DFT results

r2SCAN predicts that F3O2Rb2V in Pnma has an electrons per atom (filled shells, F 2p) of 5.7 and a band centre from the valence band top (filled shells, F 2p) of -2.93 eV. r2SCAN gives Fe2Ga in Pnma an electrons per atom (filled shells, Fe 3d) of 6.8, a band centre from the Fermi level (filled shells, Fe 3d) of -2.77 eV, an electrons per atom (filled shells, Ga 4s) of 1.2, a band centre from the Fermi level (filled shells, Ga 4s) of -7.59 eV, an electrons per atom (filled shells, Ga 4p) of 2.7 and a band centre from the Fermi level (filled shells, Ga 4p) of -4.08 eV. r2SCAN gives Ba3Cl2N3Ta in P6_3cm an electrons per atom (filled shells, Ba 5p) of 6.0, a band centre from the valence band top (filled shells, Ba 5p) of -12.44 eV, an electrons per atom (filled shells, Ta 5d) of 3.1, a band centre from the valence band top (filled shells, Ta 5d) of -2.51 eV, an electrons per atom (filled shells, N 2p) of 4.4 and a band centre from the valence band top (filled shells, N 2p) of -1.54 eV. r2SCAN gives Ba3As2P4O16 in C2/c an electrons per atom (filled shells, Ba 5p) of 5.9, a band centre from the valence band top (filled shells, Ba 5p) of -10.00 eV, an electrons per atom (filled shells, As 4s) of 1.5, a band centre from the valence band top (filled shells, As 4s) of -7.17 eV, an electrons per atom (filled shells, As 4p) of 1.6 and a band centre from the valence band top (filled shells, As 4p) of -4.30 eV. r2SCAN gives La2O6PdPt in C2/m an electrons per atom (filled shells, La 5d) of 1.1, a band centre from the valence band top (filled shells, La 5d) of -3.60 eV, an electrons per atom (filled shells, La 4f) of 0.2, a band centre from the valence band top (filled shells, La 4f) of -2.73 eV, an electrons per atom (filled shells, Pd 4d) of 8.5 and a band centre from the valence band top (filled shells, Pd 4d) of -2.56 eV. r2SCAN+rVV10 gives 1T-Se2V in P-3m1 an electrons per atom (filled shells, V 3d) of 3.8, a band centre from the Fermi level (filled shells, V 3d) of -2.49 eV, an electrons per atom (filled shells, Se 4p) of 4.4 and a band centre from the Fermi level (filled shells, Se 4p) of -3.26 eV. r2SCAN gives MgCoGe in P4/nmm an electrons per atom (filled shells, Co 3d) of 8.1, a band centre from the Fermi level (filled shells, Co 3d) of -1.95 eV, an electrons per atom (filled shells, Ge 4s) of 1.6, a band centre from the Fermi level (filled shells, Ge 4s) of -9.36 eV, an electrons per atom (filled shells, Ge 4p) of 3.6 and a band centre from the Fermi level (filled shells, Ge 4p) of -3.60 eV. r2SCAN+U predicts that AlF6NaV in P-31c has an electrons per atom (filled shells, Al 3p) of 0.5, a band centre from the valence band top (filled shells, Al 3p) of -7.64 eV, an electrons per atom (filled shells, V 3d) of 3.4, a band centre from the valence band top (filled shells, V 3d) of -0.64 eV, an electrons per atom (filled shells, F 2p) of 5.7 and a band centre from the valence band top (filled shells, F 2p) of -6.32 eV. r2SCAN gives CaCd2F9Rb3 in P-3m1 an electrons per atom (filled shells, Rb 4p) of 6.0, a band centre from the valence band top (filled shells, Rb 4p) of -7.88 eV, an electrons per atom (filled shells, Cd 4d) of 9.9, a band centre from the valence band top (filled shells, Cd 4d) of -4.80 eV, an electrons per atom (filled shells, F 2p) of 5.8 and a band centre from the valence band top (filled shells, F 2p) of -1.61 eV. r2SCAN gives RuSc2Zn in Fm-3m an electrons per atom (filled shells, Sc 3d) of 2.0, a band centre from the Fermi level (filled shells, Sc 3d) of -1.87 eV, an electrons per atom (filled shells, Ru 4d) of 7.6, a band centre from the Fermi level (filled shells, Ru 4d) of -2.06 eV, an electrons per atom (filled shells, Zn 3d) of 9.9 and a band centre from the Fermi level (filled shells, Zn 3d) of -7.41 eV. r2SCAN predicts that CuSc3Se in C2/m has an electrons per atom (filled shells, Sc 3d) of 1.9, a band centre from the Fermi level (filled shells, Sc 3d) of -1.63 eV, an electrons per atom (filled shells, Cu 3d) of 9.7, a band centre from the Fermi level (filled shells, Cu 3d) of -3.50 eV, an electrons per atom (filled shells, Se 4p) of 4.7 and a band centre from the Fermi level (filled shells, Se 4p) of -4.97 eV. r2SCAN predicts that Fr3H7Ru in Fmm2 has an electrons per atom (filled shells, Ru 4d) of 7.5, a band centre from the valence band top (filled shells, Ru 4d) of -1.61 eV, an electrons per atom (filled shells, H 1s) of 1.3 and a band centre from the valence band top (filled shells, H 1s) of -2.81 eV. r2SCAN+rVV10 gives ordered Ba0.5Sr0.5AgBi in P-3m1 an electrons per atom (filled shells, Ba 5p) of 6.0, a band centre from the Fermi level (filled shells, Ba 5p) of -14.35 eV, an electrons per atom (filled shells, Ag 4d) of 9.9, a band centre from the Fermi level (filled shells, Ag 4d) of -5.28 eV, an electrons per atom (filled shells, Bi 6s) of 1.8 and a band centre from the Fermi level (filled shells, Bi 6s) of -11.19 eV. r2SCAN predicts that F6NaOsRb in P312 has an electrons per atom (filled shells, Rb 4p) of 6.0, a band centre from the valence band top (filled shells, Rb 4p) of -10.45 eV, an electrons per atom (filled shells, Os 5d) of 5.4, a band centre from the valence band top (filled shells, Os 5d) of -4.03 eV, an electrons per atom (filled shells, F 2p) of 5.6 and a band centre from the valence band top (filled shells, F 2p) of -5.67 eV. r2SCAN+rVV10 gives (C6H8N2)(C6I2F4) in P-1 an electrons per atom (filled shells, I 5p) of 4.8, a band centre from the valence band top (filled shells, I 5p) of -1.51 eV, an electrons per atom (filled shells, F 2p) of 5.2 and a band centre from the valence band top (filled shells, F 2p) of -6.12 eV. r2SCAN+U gives CoF6Ge in R-3 an electrons per atom (filled shells, F 2p) of 5.6 and a band centre from the valence band top (filled shells, F 2p) of -3.90 eV. r2SCAN+U predicts that BiCrIn2O6 in R3 has an electrons per atom (filled shells, Bi 6s) of 1.8, a band centre from the valence band top (filled shells, Bi 6s) of -8.53 eV, an electrons per atom (filled shells, Bi 6p) of 1.3, a band centre from the valence band top (filled shells, Bi 6p) of -4.33 eV, an electrons per atom (filled shells, In 5s) of 0.6 and a band centre from the valence band top (filled shells, In 5s) of -5.65 eV. r2SCAN predicts that In5SiSr5 in P-6m2 has an electrons per atom (filled shells, In 5s) of 1.2, a band centre from the Fermi level (filled shells, In 5s) of -5.42 eV, an electrons per atom (filled shells, In 5p) of 2.6, a band centre from the Fermi level (filled shells, In 5p) of -2.32 eV, an electrons per atom (filled shells, Si 3p) of 4.0 and a band centre from the Fermi level (filled shells, Si 3p) of -1.07 eV. r2SCAN gives Ca2Cu7Al in P-4m2 an electrons per atom (filled shells, Cu 3d) of 9.8, a band centre from the Fermi level (filled shells, Cu 3d) of -3.08 eV, an electrons per atom (filled shells, Al 3p) of 2.8 and a band centre from the Fermi level (filled shells, Al 3p) of -3.01 eV. r2SCAN predicts that Al4CuNi3Y2 in P-4m2 has an electrons per atom (filled shells, Al 3p) of 2.4 and a band centre from the Fermi level (filled shells, Al 3p) of -2.81 eV. r2SCAN gives AsGa2Pd6 in P-62m an electrons per atom (filled shells, As 4s) of 1.6, a band centre from the Fermi level (filled shells, As 4s) of -12.09 eV, an electrons per atom (filled shells, As 4p) of 3.4 and a band centre from the Fermi level (filled shells, As 4p) of -4.94 eV. r2SCAN+rVV10 gives Br6SrU in C2/c an electrons per atom (filled shells, U 6d) of 2.2, an electrons per atom (filled shells, U 5f) of 2.8, a band centre from the valence band top (filled shells, U 5f) of -0.72 eV, an electrons per atom (filled shells, Br 4p) of 5.4 and a band centre from the valence band top (filled shells, Br 4p) of -2.41 eV. r2SCAN predicts that Ir2La2Sn in Immm has an electrons per atom (filled shells, Sn 5s) of 1.3, a band centre from the Fermi level (filled shells, Sn 5s) of -7.84 eV, an electrons per atom (filled shells, Sn 5p) of 2.7 and a band centre from the Fermi level (filled shells, Sn 5p) of -2.78 eV. r2SCAN+rVV10 gives Bi2CaIn2Sn in Pmc2_1 an electrons per atom (filled shells, In 5s) of 1.5, a band centre from the Fermi level (filled shells, In 5s) of -4.70 eV, an electrons per atom (filled shells, In 5p) of 1.6, an electrons per atom (filled shells, Sn 5s) of 1.7, a band centre from the Fermi level (filled shells, Sn 5s) of -7.29 eV and an electrons per atom (filled shells, Sn 5p) of 2.9.